Computed values

PtSi in Pnma, chlorine interstitial defect, displacing one Pt atom from its lattice site; RPBE (remark: not checked against measurements; the crystal distorts easily, so it may depend on the cell; may depend on the cell's size); formation energy relative to that of Cl's most stable site (extreme Pt-rich limit, where a native defect costs no energy): 2.49 eV; formation energy relative to that of Cl's most stable site (extreme Si-rich limit, where a native defect costs no energy): 2.18 eV; formation energy relative to that of Cl's most stable site (chemical potentials midway between their two extremes): 2.20 eV
PdSi in Pnma, chlorine substituting for silicon; RPBE (remark: not checked against measurements; a lower pair with a displaced host atom isn't counted); formation energy relative to that of Cl's most stable site (extreme Si-rich limit, where a native defect costs no energy): 0.50 eV